Calculated properties

* thermal atomic layer deposition of Ru on Ru(0001) using Ru(cod)(CO)3 followed by O2 and then H2, doses: 10 Pa for 2 s then 100 Pa for 10 s then 100 Pa for 10 s, with 5 s purges, cod: 1,5-cyclooctadiene: a mean-field microkinetic model on RPBE//rev-vdW-DF2 (worse than guessing on published processes) (remark: this model missed its lab check; the model has no sink for the precursor's carbon, so any that stays limits growth; no growth of Ru; that may be false, as this functional puts deposition too far uphill; the cycles swing, perhaps falsely, and their mean is taken) net number of Ru atoms deposited per unit area per cycle at 400 °C 0.0055 atoms/nm²
* beta-Si3N4, aluminum atom occupying a silicon lattice site complexed with an oxygen atom occupying a nitrogen lattice site, 3-coordinate N site, mean N–Si bond length 1.73 Å, spin-only moments 0 μB (charge 0) and 1 μB (charge -1): HISS (remark: one charge is never the lowest (negative U)) configuration-coordinate difference ΔQ between the q = 0 and q = -1 equilibrium geometries 5.83 amu^½ Å, maximum atomic displacement between charge states 0 and -1 1.04 Å